Task: estimate the HSE06+D3 result for 12R-PbI2.
Answer: calculated minimum vertical gap between the valence and conduction bands 2.82 eV, mass per unit volume 6.32 g/cm3 and signed distance to the hull of all other phases (positive above) -671 meV/atom
As measured, PbI2 (2H, P-3m1) has a density of 6.16 g/cm³. As measured, PbI2 (P-3m1) has a band gap of 2.3 eV.

Q: What does hybrid DFT (HSE06) give for ThAg2As2 in R-3m?
A: The calculated minimum vertical gap between the valence and conduction bands is 1.27 eV, the mass per unit volume is 8.85 g/cm3 and the signed distance to the hull of all other phases (positive above) is 92 meV/atom.

Q: What does hybrid DFT (HSE06) give for KCuS in Pnma?
A: The calculated minimum vertical gap between the valence and conduction bands is 3.00 eV and the mass per unit volume is 2.31 g/cm3.

Q: What does hybrid DFT (HSE06) give for HgPO3Br in P21?
A: The calculated minimum vertical gap between the valence and conduction bands is 3.60 eV.

Task: estimate the hybrid DFT (HSE06) result for KSnSb in P63mc.
Answer: calculated minimum vertical gap between the valence and conduction bands 0.78 eV

Q: What does hybrid DFT (HSE06) give for ordered TlI0.5Br0.5 in Amm2?
A: The calculated minimum vertical gap between the valence and conduction bands is 2.54 eV.

Task: estimate the hybrid DFT (HSE06) result for scheelite-type PbWO4.
Answer: calculated minimum vertical gap between the valence and conduction bands 4.71 eV, mass per unit volume 8.25 g/cm3 and signed distance to the hull of all other phases (positive above) -53 meV/atom
As measured, it has a band gap of 3.9 eV (scheelite) and a density of 8.46 g/cm³ (given as specific gravity).

Q: What does r2SCAN+rVV10 give for RaRuCl6 in R-3m?
A: The calculated minimum vertical gap between the valence and conduction bands is 0.58 eV.

Q: What does hybrid DFT (HSE06) give for GaSnO(BO3) in Pmn21?
A: The calculated minimum vertical gap between the valence and conduction bands is 3.99 eV.

Q: What does hybrid DFT (HSE06) give for Ac3CuGeO7 in P63?
A: The calculated minimum vertical gap between the valence and conduction bands is 2.92 eV.

Task: estimate the hybrid DFT (HSE06) result for RbK4Bi2 in R-3m.
Answer: calculated minimum vertical gap between the valence and conduction bands 0.12 eV

Task: estimate the hybrid DFT (HSE06) result for NaMgAs in Pnma.
Answer: calculated minimum vertical gap between the valence and conduction bands 1.77 eV, mass per unit volume 3.12 g/cm3 and signed distance to the hull of all other phases (positive above) -90 meV/atom

Task: estimate the DFT (r2SCAN) result for LiZnP in P63mc.
Answer: calculated minimum vertical gap between the valence and conduction bands 1.67 eV

Task: estimate the hybrid DFT (HSE06) result for B2 KI.
Answer: calculated minimum vertical gap between the valence and conduction bands 4.82 eV
Experimentally, KI (Fm-3m) has a band gap of 6.3 eV (direct).

Q: What does hybrid DFT (HSE06) give for BaThO3 in P4/mbm?
A: The calculated minimum vertical gap between the valence and conduction bands is 5.05 eV.

Q: What does hybrid DFT (HSE06) give for cubic perovskite CsCaBr3?
A: The calculated minimum vertical gap between the valence and conduction bands is 5.90 eV.